Simulation summary

Q: What does DFT (r2SCAN) give for Ba on the Hf site complexed with S on the O site in m-HfO2 (charge +2, at a 3-fold site of O, C1 symmetry)?
A: The mean separation of the defect's sulfur atom from 2 neighbouring oxygen atoms is 1.643 Å and the net μ_spin is 0 μB.